With GGA-PBEsol, we obtain for Cd4 Se2 Te3 Zn1 (Imm2, No. 44) (remark: without LO-TO splitting) a highest zone-center phonon of 187 cm⁻¹.

With r²SCAN, we obtain for a neutral Ru-on-W antisite in RuWO5 (ruthenium tungsten oxide) (Pmma, No. 51) (28-atom cell) (remark: doubtful: the result may have an error that comes from the set-up or the analysis) a mean outward shift of the defect site's first shell of neighbours of 0.037 Å.

With PET-OMAD-S (machine-learned potential), we obtain for In8Se (I4/mmm) a volume of 25.4 Å³ per atom.

Calculations on intermetallic BaCa2Au2 (I4/mmm, No. 139) with HSE (remark: doubtful: it includes the strain energy of another functional's geometry) yield a formation energy of -0.56 eV per atom.

Calculations on the (010) surface of IrCo2Cu2Al5 (C2/m) (8.0 Å film) with GGA-PBEsol yield a work function of 4.71 eV.

Calculations on the (001) surface of SrLa2SnO6 (strontium lanthanum tin oxide) (P21/c, No. 14) (6.0 Å film) with HSE yield a computed smallest direct gap of 3.801 eV.

Calculations on a neutral W vacancy (8-fold site) in TaW2MoAs6 (Cm) (30-atom cell) with r²SCAN yield a mean outward shift of the defect site's first shell of neighbours of -0.002 Å and a largest shift of a host atom of 0.127 Å.

Calculations on Te substituting for Bi (site 3 of 3) in Y4SbBi3 (P2/c) (8.33% Te) with HSE (remark: doubtful) yield a density of states within about 0.4 eV of the Fermi level of 0.145 states/eV per atom.

With HSE, we obtain for Li4SeO5 (C2/c) a computed band gap of 4.91 eV.

With r²SCAN+D3(BJ)-ATM, we obtain for a neutral Zn vacancy (site 1 of 3) in CaZn3F8 (Cm) (36-atom cell, from the pure elements) a formation energy of 8.65 eV.

With PBEsol+DMFT, we obtain for the (101) surface of Zr4NiP (zirconium nickel phosphide) (P4/mcc, No. 124) (4.1 Å film) a largest lasting moment of a d shell in the paramagnet of 0.048 μB, a largest instantaneous moment of a d shell of 1.045 μB and a mass enhancement of the quasiparticles of 1.027.

Calculations on 1T-VSe2 (P-3m1) with rev-vdW-DF2 yield a computed band gap of 0.00 eV.

With HSE, we obtain for a neutral Au vacancy in intermetallic Nb6RhAu (Pm-3, No. 200) (32-atom cell) a density of states within about 0.4 eV of the Fermi level of 0.728 states/eV per atom.

Calculations on K3Ag3Sb2 (R-3m) with rev-vdW-DF2 (remark: doubtful: it includes the strain energy of another functional's geometry) yield a formation energy of -0.33 eV per atom.

Calculations on La4InTe3 (I4/mmm) with GGA-PBEsol yield a density of states within about 0.2 eV of the Fermi level of 0.452 states/eV per atom, a shear modulus (Hill average) of 27.29 GPa, a Young's modulus (Hill average) of 70.64 GPa, an elastic constant C11 of 147.9 GPa, an elastic constant C12 of 13.48 GPa and an elastic constant C13 of 11.63 GPa.

With PBEsol+DMFT, we obtain for the (10-10) surface of Sr2RhGa6 (P-3m1) (10.4 Å film) a largest lasting moment of a d shell in the paramagnet of 0.049 μB, a largest instantaneous moment of a d shell of 1.149 μB and a mass enhancement of the quasiparticles of 1.016.

Calculations on a (10-10) film of MgPd3Cu2 (about 7 Å thick ({211} on the underlying cubic axes)) with GGA-PBEsol yield a lattice constant a of 4.253 Å, a lattice constant b of 5.216 Å, a mean distance to the nearest neighbour of 2.531 Å and a height between the outermost atoms of 5.869 Å.

Calculations on Ta on the Sc site in ScPt2Si2 (scandium platinum silicide) (P4/nmm, No. 129) (1 in 8) with optB88-vdW yield a density of states within about 0.4 eV of the Fermi level of 0.395 states/eV per atom.

Calculations on a (001) slab of BaNiGe (barium nickel germanide) (about 8 Å thick (on the ordered crystal's own axes)) with HISS yield a computed band gap of 0.00 eV.

Calculations on Br substituting for I (next to 1 Bi, 4 I, 4 O and 4 Y) in a sheet of YBiO2I2 (1 in 8) with GGA-PBEsol (remark: doubtful) yield an ionization energy of 6.16 eV.

Calculations on intermetallic TaTiWMo5 (P42/mmc, No. 131) with MS1 yield a density of states within about 0.4 eV of the Fermi level of 0.634 states/eV per atom.

Calculations on TiMnCrO6 (titanium manganese chromium oxide) (P312, No. 149) with LDA (remark: not the ground state) yield a computed band gap of 0.00 eV.

With sX-LDA, we obtain for a (100) film of Cs3Rb2I5 (about 8 Å thick ({211} on the underlying cubic axes), with K for the outermost Cs) a computed smallest direct gap of 3.267 eV.

With HISS+SOC, we obtain for the (11-20) surface of Ba2SnTe3 (barium tin telluride) (P-3m1, No. 164) (7.1 Å film) a computed band gap of 0.96 eV.